Computed values

compound & space group & theory & ΔEf [eV per atom] \\
\hline
tetragonal Rh3Sn4 & I41/a & r²SCAN & -0.4 \\
orthorhombic ScZrPdN & Cmcm & r²SCAN & -1.3 \\
La2NiI2 & P-6m2 & r²SCAN & -1.0 \\
rhombohedral Ba3Ho4O9 & R-3c & r²SCAN & -3.5 \\
monoclinic Mg6V4As2O21 & C2 & r²SCAN & -2.5 \\
tetragonal RbBaBiBr2 & P4/nmm & r2SCAN+rVV10 & -1.8 \\
hexagonal Hf2TlS & P-6m2 & r²SCAN & -0.8 \\
monoclinic PbPdSi(P2O7)2 & P21/m & r2SCAN+rVV10 & -2.2 \\
hexagonal KNi3Sn5 & P6/mmm & r²SCAN & -0.2 \\
cubic CaLa3H8 & Pm-3m & r²SCAN & -0.7 \\
Sn2Ta2O7 & Fd-3m & r²SCAN & -2.4 \\
monoclinic Sr3O2(O2) & Cm & r²SCAN & -2.6 \\